Computed values

At the DD-PBE0 on HSE06 geometries level, N on Si's site in diamond cubic Si [Fd-3m] (charge 0, spin 1/2, about C3v symmetry, nucleus: Si with 4 Si at 2.32 to 2.35 Å, 2.32 Å from the atom with the most spin, mean of 3 alike) (remark: the isotropic part lacks core polarization) shows an isotropic ²⁹Si hyperfine coupling a of 7.95 MHz and an axial ²⁹Si hyperfine coupling b (A∥ = a + 2b) of -1.38 MHz.